DFT results

Within AM05, InPS$_2$ in R$\bar{3}$m is found to have a DOS near E$_F$ (about ±0.2 eV) of 0.238 states/eV per atom and an average band velocity magnitude at E$_F$ of 6.639 10⁵ m/s. Within DFT (PBE), Al$_4$Zn$_4$Ni$_4$Ho in I4/mmm is found to have a cell volume per atom of 14.2 Å^3/atom.